crystal  space group  method  mean Bader basin volume (Fe) [Å³]  mean Bader basin volume (As) [Å³]
Fe2As  P4/nmm  r²SCAN  11.2  19.5